sinoite (Si₂N₂O), Al on the Si site paired with B on the Si site, charge 0, spin 1, about C1 symmetry, nucleus: Si with 1 O at 1.60 Å and 3 N at 1.70 to 1.81 Å, 4.29 Å from the atom with the most spin by r2SCAN on HSE06 geometries -> Voronoi spin population of the atom -0.004 electrons
surface reaction Ta(CH₃)₃Cl₂(a) → Ta(CH₂)(CH₃)₂Cl₂(a) + H(a) on the Al termination of Al₃Ta(110) in the presence of 17.2 preadsorbed Al atoms per nm², supercell area of 1.4 nm² by optB88-vdW//rev-vdW-DF2 (remark: the same calculation in rev-vdW-DF2 missed its lab check on clean surfaces' barriers; the barrier may be too high, as the path starts above the reactants' lowest state; a lower path, on which other bonds change too, may exist; it binds differently on the clean surface) -> ΔEa,app (covered − clean), with gas-phase reference states 0.83 eV